According to r2SCAN+rVV10, the Fm-3m TaN(100)/Pm-3m LuMg(110) interface has a work of separation of 2.81 J/m², a shortest distance across of 2.23 Å and a contact potential of -0.859 eV. According to r2SCAN+rVV10, Pnma GdAlO3(100) on Fm-3m GeTe(110) has a work of separation of 0.523 J/m², a shortest distance across of 1.97 Å and an interface dipole of -0.921 eV. According to r2SCAN+rVV10, the P6_3/mmc Tl(0001)/Im-3m Ta(111) interface has a work of separation of 2.33 J/m², a shortest distance across of 2.95 Å and a contact potential of -0.290 eV. According to r2SCAN+rVV10, the R-3m SnSb2Te4(0001)/I-42d CuGaS2(110) interface has a work of separation of 0.275 J/m², a shortest distance across of 2.81 Å and an interface dipole of -0.700 eV. According to r2SCAN+rVV10, P-3m1 SrMg2As2(0001) on Fm-3m MnS(100) has a work of separation of 0.799 J/m², a shortest distance across of 2.53 Å and an interface dipole of -0.434 eV. At the r2SCAN+rVV10 level, the Pnma YAlO3(100)/Pm-3m BaSnO3(110) interface shows a work of separation of 2.03 J/m², a shortest distance across of 1.79 Å and an interface dipole of 0.447 eV. According to r2SCAN+rVV10, the P6/mmm TiB2(10-11)/P6_3/mmc NiAs(10-10) interface has a work of separation of 2.03 J/m², a shortest distance across of 2.04 Å and a contact potential of -0.465 eV. According to r2SCAN+rVV10, Fd-3m LaNi2(100) on P63/mmc Hf(10-10) has a work of separation of 3.43 J/m², a shortest distance across of 2.53 Å and a contact potential of -0.544 eV. At the r2SCAN+rVV10 level, Li(110) on Al-terminated Ti2AlC(0001) shows a work of separation of 1.68 J/m², a work of adhesion (at most twice the metal's surface energy) of 1.10 J/m², a contact angle of 0 degrees and a spacing of 2.15 Å. According to r2SCAN+rVV10, Pa-3 MgSe2(110) on F-43m GaN(110), fit 2 has a work of separation of 0.921 J/m², a shortest distance across of 1.89 Å and an interface dipole of 0.538 eV. At the r2SCAN+rVV10 level, P21/c Ba3As14(010) on F-43m InP(110) shows a work of separation of 0.607 J/m², a shortest distance across of 2.74 Å and an interface dipole of -0.450 eV. At the r2SCAN+rVV10 level, CoAl(110) on ZrO2(001) (baddeleyite structure) (remark: this method failed a lab check: a work of adhesion's change between two substrates) shows a work of separation of 1.66 J/m², a work of adhesion (at most twice the metal's surface energy) of 1.66 J/m² and a contact angle of 112 degrees. According to r2SCAN+rVV10, the I4_1/a SrAu2O4(110)/P6_3/mmc BN(0001) interface has a work of separation of 0.459 J/m², a shortest distance across of 1.51 Å and an interface dipole of 0.0602 eV. At the r2SCAN+rVV10 level, the Pm-3m LaZn(110)/Fm-3m CoSi2(110) interface, fit 2 shows a work of separation of 2.84 J/m², a shortest distance across of 2.47 Å and a contact potential of -1.83 eV. At the r2SCAN+rVV10 level, the F-43m InP(110)/Fm-3m Cs2ZrCl6(110) interface shows a work of separation of 0.134 J/m², a shortest distance across of 2.92 Å and an interface dipole of 0.518 eV. At the r2SCAN+rVV10 level, the P6_3mc GaN(10-10)/I4_1/amd YVO4(110) interface shows a work of separation of 1.06 J/m², a shortest distance across of 1.86 Å and an interface dipole of -0.855 eV.